Simulation summary

formula; case; method; remark; result
amorphous InGaZnO4 with 6.9 OH per nm²; band of the O-H stretch of weakly hydrogen-bonded OH bonded to Ga (one mode per cell) at the reacting site after the step O-H* + AlMe3 → O-AlMe2* + CH4, 1.2 nm² cell; rev-vdW-DF2; "not checked against measurements; one small patch, and a learned potential made the glass; the product may have lower forms"; absolute IR intensity A per cell (E-field perpendicular to the surface) 15 km/mol
an extra Br atom in amorphous W2N; mean over cells, without zero-point energy; PBEsol on rescaled r2SCAN geometries; "not checked against measurements; the glass itself settled at a saddle, which makes this unsure; an unconverged hop may be higher; leaves out a cell with no converged saddle; for H in metallic glasses such barriers are mostly above the measured ones; a learned potential made the glass"; Ea for permeation from Br₂(g) per atom 5.06 eV
atomic boron (one atom) on free-standing pristine ML 1H-WSe₂; translocation transition state; r2SCAN+rVV10; "bonds of the sheet break open; the top is no saddle, but the path's highest minimum"; "substrate deformation energy 1.84 eV; net spin moment 1 μ_B"
bond cleavage in SiH₂Cl₂* yielding SiHCl₂* and H* on the Co/Si-terminated (100) facet of CoSi decorated with Si adatoms at 13.7 nm⁻²; 1.17 nm² of surface per periodic cell; harmonic transition-state theory on r2SCAN+rVV10//rev-vdW-DF2; "the same calculation in rev-vdW-DF2 missed its lab check on clean surfaces' barriers; the slab's lower magnetic state isn't used"; "log10(k1/s⁻¹), forward step, T = 200 °C 7.6; log10(k1/s⁻¹), forward step, T = 300 °C 8.4; log10(k1/s⁻¹), forward step, T = 400 °C 9.0; log₁₀(k_−1/s⁻¹), reverse step, per site with θ = 1 for each reacting adsorbate, T = 300 °C 0.1; log10 of the reactive uptake coefficient per gas-surface collision at T = 300 °C -4.1"